- intermetallic Cd4IrAuIn2 (#187): PBEsol V/N 20.2 A^3/atom
- GeIn2S4 (#12): PBEsol E_f -0.47 eV per atom
- AgCNTe (#58): HSE06 V/N 27.7 A^3/atom
- cobalt nickel selenide CoNi3Se4 (#215), biaxial ε∥ = -1.5%, (110) plane: PBEsol V/N 17.4 A^3/atom
- titanium niobium tin sulfide Ti2NbSnS8 (#10): r2SCAN+D3(BJ) mean distance d_avg of the 6 nearest atoms from the Ti site 2.440 angstrom
- Sr2HfTiO6 (P4/mmm): PBEsol onset of the high-absorption region (α ≥ 10/μm) 3.150 eV, reflectance (589 nm) 18.51 %, RI at 589 nm 2.510, Im(ñ) at 589 nm 0.005, RI at 193 nm 2.591, Im(ñ) at 193 nm 0.970
- ordered SnSe0.25S0.75 (#6), biaxial ε∥ = -3.6%, (010) plane: HSE06 a-axis length 5.840 angstrom, b 4.133 angstrom, unit-cell edge length c 8.441 angstrom, density 5.571 g cm⁻³, average nearest-neighbor distance 2.626 angstrom, minimum first-shell distance around Se 2.735 angstrom
- Sr2GeO4 (Fddd): LDA calculated minimum direct band gap 3.496 eV